DFT results

Compound & Case & Method & Remark & Result \\
\hline
electron-induced heterolytic cleavage GeO(OH)$_2$ → Ge(OH)$_2$⁺ + O⁻ in the gas phase & - & B2GP-PLYP-D3(BJ)//ωB97X-D3(BJ) & not checked against measurements & thermochemical threshold energy at 0 K 11.81 eV \\
a-In-Ga-Zn-O (In:Ga:Zn = 3:2:1) containing an O_i defect & at a site where it rests at charge 0 as a peroxide ion, with O bonded to Ga at 1.97 Å, Ga at 2.02 Å, Zn at 2.15 Å, and O bonded to In at 2.18 Å, Zn at 2.24 Å & HSE06 (relaxed in HSE06) & a learned potential made the glass; not checked against measurements, and a related check on crystals missed; one site in one model & transition level below conduction band (0/-1) 0.54 eV; transition level below conduction band (-1/-2) 0.92 eV; transition level above valence band (0/-2) 1.76 eV; transition level above valence band (0/-1) 1.95 eV; transition level above valence band (-1/-2) 1.57 eV \\
amorphous In-Ga-Zn oxide (In:Ga:Zn = 1:1:4) & O atom (neighbours Zn at 1.90 Å (which has 3 O), Ga at 1.93 Å (5 O), In at 2.16 Å (4 O); 2.15 Å from the defect) at an O vacancy (charge +2; the missing O was bonded to 1 In and 3 Zn; nearest metals In at 1.6 Å, Zn at 2.5 Å, Zn at 2.5 Å, Zn at 2.7 Å and Ga at 3.0 Å) & LAK with a full core hole on r2SCAN geometries & such values missed their lab check; a learned potential made the glass & shift of the onset of the O K-edge absorption (relative to the same atom without the defect) -0.58 eV; shift of the centroid of the O K-edge absorption (relative to the same atom without the defect) 0.09 eV \\
reaction Rh(Me-amd)(CO)2(g) + 4 H2O(g) → Rh(s) + 2 CO2(g) + 2 HCN(g) + 2 CO(g) + 15/2 H2(g) & Me-amd: N,N'-dimethylacetamidinate & ωB97M-V with measured sublimation enthalpies & this method missed its lab check & reaction enthalpy at 298 K 4.58 eV \\
gas-phase dissociative electron attachment e⁻ + SiHEt3 → SiHEt2⁻ + C2H5 & - & B2GP-PLYP-D3(BJ)//ωB97X-D3(BJ) & not checked against measurements & thermochemical threshold energy at 0 K 2.69 eV \\
a C dangling bond (backed by three Si) near the interface of SiO2 on the polar faces of 4H-SiC & 0.8 Å into the 4H-SiC from interface 2, the C face, (000-1), of 4H-SiC against SiO2, total charge 0, reaction: C• + H2 → C-H + H & HISS & one path at one site in one model; the products have a lower arrangement; the same calculation in HSE06 missed its lab check & energy of the final state relative to the neutral dangling bond alone and H2 in the gas 0.38 eV \\
amorphous-phase AlF$_3$ & reaction Al* + 3 F* + 3 Sn(acac)2(g) → Al vacancy + Al(acac)3(g) + 3 SnF(acac)(g) at a top Al atom (originally bonded to 5 F), 1.39 nm² cell & HSE06-D3(BJ)//r2SCAN+rVV10 & r2SCAN+rVV10 missed its lab check on which materials etch; one site of one small amorphous model & overall reaction energy per atom removed 2.07 eV \\
one N atom replacing one O atom in amorphous In-Zn oxide (In:Zn atomic ratio 5:1) & at an O site originally bonded to In at 2.04 Å, In at 2.07 Å, In at 2.11 Å & HSE06 & a learned potential made the glass; not checked against measurements, and a related check on crystals missed; a single hole may be bound too weakly; one site in one model & effective correlation energy U 0.04 eV \\
gaseous Ni(NMe2)⁺ & triplet, cation of: (dimethylamido)nickel & ωB97X-D3(BJ) & - & Ni-N distance 1.846 Å \\
Ru(acac)2(CO)2 adsorbed on Ru(10-15) & acac: acetylacetonate & rev-vdW-DF2 & this method missed its lab check on binding energies; some starts fell apart, so it may be short-lived & harmonic free energy of adsorption at 10 Pa (200 °C) -1.77 eV; harmonic free energy of adsorption at 10 Pa (300 °C) -1.41 eV; harmonic free energy of adsorption at 10 Pa (400 °C) -1.06 eV \\
Σ17 (530)[001] symmetric tilt boundary in bcc molybdenum containing copper impurities & substituting for Mo, 3.46 solute atoms per nm² & LAK + Landauer transport & the same calculation in r2SCAN missed its lab check on pure metals' clean boundaries; may not be converged & specific resistance added to the clean boundary's -0.087 fΩ m²; specific resistance 0.850 fΩ m²; mean electron reflection probability 49.6 %; Landauer conductance per area 0.5833 ×10¹⁵ S/m² \\
a-SiO$_2$ with an OH site density of 4.1 sites/nm² & SiH4 adsorbed, 1.45 nm² cell & transition-state theory on r2SCAN+rVV10 & not checked against measurements; one patch of a glass that a learned potential made; the slab has a lower form & Arrhenius activation energy of molecular desorption (250 °C) 0.21 eV; log10 of the prefactor of molecular desorption in s⁻¹ (250 °C) 14.1; log10 of the rate constant of molecular desorption in s⁻¹ (150 °C) 11.5; log10 of the rate constant of molecular desorption in s⁻¹ (250 °C) 12.1; log10 of the rate constant of molecular desorption in s⁻¹ (350 °C) 12.4; log10 of the rate constant of molecular desorption in s⁻¹ (450 °C) 12.6 \\
polar orthorhombic (Pca21) ZrO2 with Y on 6.25% of the cation sites and compensating vacancies on 1.56% of the O sites & clamped to the polar phase's (001) plane at -3% biaxial strain, in its own lowest orientation, one quasi-random Zr30Y2O63 cell & PBEsol & not checked against measurements & calculated band gap (counting any defect levels) 3.39 eV \\
reaction AlH3(N(CH3)3)* → AlH2(N(CH3)3)* + H* on Al/Sc-terminated Al3Sc(111) precovered with 6.9 Cl per nm² & 1.16 nm² cell & r2SCAN+rVV10//rev-vdW-DF2 & the same calculation in rev-vdW-DF2 missed its lab check on clean surfaces' barriers & energy of the transition state relative to the gas-phase reactant -1.13 eV \\
a-HfO$_2$ with an OH site density of 6.7 sites/nm² & methoxo(methyl)bis(methylcyclopentadienyl)hafnium adsorbed on a full inhibitor layer of bis(dimethylamino)dimethylsilane (bound by SiMe2(NMe2)2 + H* → SiC4H12N* + C2H7N; 1.7 per nm²), 1.19 nm² cell & optB88-vdW//r2SCAN+rVV10 & not checked against measurements; one patch of a glass that a learned potential made & molecular adsorption energy (negative if bound) -0.98 eV \\
Si$_{27}$C$_{18}$O$_{45}$H$_{54}$ model of organosilicate glass (SiCOH) with a methyl-to-silicon ratio of 2:3 & reaction Si-O + HF → Si-F + H-O of one molecule with one Si-O bond, at one 1.64 Å bond picked for a low product, with the attacked Si bonded to 3 O and 1 C, and the leaving O to 2 Si at an angle of 134° to the bond, with the molecule beside it, before it reacts & r2SCAN+rVV10 & the glass is a bond-switching model & distance from the attacked Si to the leaving O 1.66 Å; distance from the attacked Si to the molecule's F 3.62 Å; distance from the molecule's F to the transferred H 0.95 Å; distance from the leaving O to the transferred H 1.63 Å \\
amorphous In-Ga-Zn-O (In:Ga:Zn = 5:1:3) & O atom (bonded to 2 In, 1 Ga and 1 Zn; 3.06 Å from the defect) at an O vacancy (charge +2; the missing O was bonded to 3 In and 1 Ga; nearest metals In at 2.3 Å, In at 2.3 Å, Ga at 2.5 Å, In at 2.6 Å and In at 3.4 Å) & LAK on r2SCAN geometries & such values missed their lab check; a learned potential made the glass & quadrupole coupling C_Q of ¹⁷O 2.11 MHz \\
amorphous In-Ga-Zn-O (In:Ga:Zn = 1:3:2) & O atom (neighbours Ga at 1.86 Å (which has 4 O), Ga at 1.99 Å (4 O), Zn at 2.00 Å (4 O), In at 2.38 Å (5 O); 2.38 Å from the defect) at an O vacancy holding one H (charge +1; as H on metal; the missing O was bonded to 2 In and 1 Ga; nearest metals Ga at 1.8 Å, In at 2.1 Å, In at 2.2 Å, Ga at 3.1 Å and Ga at 3.2 Å) & LAK ΔSCF on r2SCAN geometries & not checked against measurements; a learned potential made the glass; without the cell's charged background, about 0.2 eV higher per unit of positive charge & core-level O 1s binding-energy shift (relative to its element's mean in the defect-free film) 0.56 eV \\
bare (100) face of W & one impact of a neutral 25 eV He atom, incident along the normal, on a line that passes 1.87 Å from W at the top and 1.94 Å from W at the top, slab at 0 K, depths below the host's highest atom, negative above it & r2SCAN molecular dynamics & one trajectory, not a mean & kinetic energy of the slab (at 11.9 fs) 0.56 eV; kinetic energy of the slab (at 13.7 fs) 1.56 eV; kinetic energy of the slab (at 18.3 fs) 1.98 eV; kinetic energy of the slab (at 20.4 fs) 1.97 eV; kinetic energy of the slab (at 22.4 fs) 1.90 eV; kinetic energy of the slab (at 26.3 fs) 1.74 eV \\
diamond cubic Si & pair made of C at a substitutional site and an interstitial H atom, charge 0, spin 1/2, about C3v symmetry, nucleus: Si with 4 Si at 2.35 to 2.36 Å, 5.68 Å from the atom with the most spin, mean of 3 alike & PBEsol on HSE06 geometries & the isotropic part lacks core polarization & isotropic ²⁹Si hyperfine coupling a -25.3 MHz; axial ²⁹Si hyperfine coupling b (A∥ = a + 2b) -2.16 MHz \\
O atom loss on electron ionization of gaseous MnO$_2$Cl leaving a rearranged MnOCl⁺ cation and 2 free electrons & - & PBE0-D3(BJ)//ωB97X-D3(BJ) & not checked against measurements; a ground state's spin is unsure & thermochemical threshold energy at 0 K 13.25 eV \\
corundum (Al$_2$O$_3$) & O-site N, charge -1, no free-carrier scattering, 1e20 defects/cm³, averaged over directions & r2SCAN + T-matrix and Boltzmann transport & this method missed its lab check on dopants that give free carriers; the defect's scattering is probably a little low & lattice thermal conductivity at 300 K (with only the defect's force-constant change) 38.1 W/(m K) \\
B(NH$_2$)$_2$ + Cl channel of gas-phase BCl(NH$_2$)$_2$ dissociation & - & B2GP-PLYP-D3(BJ)//ωB97X-D3(BJ) & not checked against measurements & bond dissociation energy at 0 K 5.23 eV \\
surface step H$_2$O* + I* ⟶ HI* + OH* on Al$_3$Ta(110) terminated by Al & - & harmonic transition-state theory on r2SCAN+rVV10//rev-vdW-DF2 & the same calculation in rev-vdW-DF2 missed its lab check on barriers; a lower minimum lies just before the saddle & log10 of the forward rate constant in s⁻¹ (200 °C, per site at unit coverages) 5.9; log10 of the forward rate constant in s⁻¹ (300 °C, per site at unit coverages) 6.8; log10 of the forward rate constant in s⁻¹ (400 °C, per site at unit coverages) 7.5 \\
antipolar orthorhombic (Pbca) HfO2 with Al on 6.25% of the cation sites, Sc on 6.25% of the cation sites and compensating vacancies on 3.12% of the O sites & stress-free, one quasi-random Hf28Al2Sc2O62 cell & LDA & not checked against measurements & calculated band gap (counting any defect levels) 3.87 eV \\
bare Cu(111) slab & (cyclopentadienyl)tris(dimethylamido)hafnium adsorbed on a full inhibitor layer of butanethiol (bound by BuSH → C4H9S* + ½ H2; 6.1 per nm²), 1.48 nm² cell & r2SCAN+rVV10 & not checked against measurements & molecular adsorption energy (negative if bound) -0.48 eV \\
a 2-atom Rh cluster on TiN(111), with a full layer of O in the places of the next N, and H on one O in three & - & r2SCAN+rVV10 & an idealized termination; this method missed its lab check; reactions weren't searched for, so a lower one may exist & energy of a form that breaks surface bonds, relative to the lowest intact form -2.60 eV \\
wurtzite GaN & pair made of Ga-site B and N-site P, in its lowest form at each charge & r2SCAN & not checked against measurements & lowest principal value of the elastic dipole (positive if it expands the crystal) (charge 0) -0.5 eV; middle principal value of the elastic dipole (positive if it expands the crystal) (charge 0) 0.7 eV; highest principal value of the elastic dipole (positive if it expands the crystal) (charge 0) 5.3 eV \\
gas-phase reaction In(NMe2)(OiPr)2 → In(NMe2)(OiPr) + OiPr & - & a collision-limit estimate on r2SCAN-D4//PBE0-D3(BJ) & not checked against measurements & log10 of an upper bound on the high-pressure rate constant in s⁻¹ (200 °C) -9.0; log10 of an upper bound on the high-pressure rate constant in s⁻¹ (300 °C) -3.8; log10 of an upper bound on the high-pressure rate constant in s⁻¹ (400 °C) -0.2 \\
gaseous AlF3(thf) & name: trifluoro(tetrahydrofuran)aluminium & ωB97X-D3(BJ) & - & Hirshfeld charge on the Al atom 0.58 e; Hirshfeld charge on each F atom -0.32 e; Hirshfeld charge on the tetrahydrofuran ligand 0.39 e \\
wurtzite AlN(0001) capacitor with short-circuited Al(111) electrodes & 6 cation planes thick, fcc Al strained to fit the film, abrupt single-domain model & LDA on r2SCAN+rVV10 geometries & the same calculation in r2SCAN+rVV10 missed its lab check; the film is so thin that its interfaces distort its middle; an electrode reconstructed; includes any change in the interface's bonding & change in the electron barrier on polarization switching (pointing away from the electrode minus toward it) -0.07 eV \\
polar Pca2₁ phase of ZrO$_2$ with 6.25 cat.% Al and compensating vacancies on 1.56% of O sites & (001) film at -2% biaxial strain, one quasi-random Zr30Al2O63 cell, single domain, axis 1 the long one and 3 along the polarization as counted from fluorite & LDA & not checked against measurements; functionals disagree widely & piezoelectric constant d33,f of a clamped film (along its normal) -1.80 pm/V \\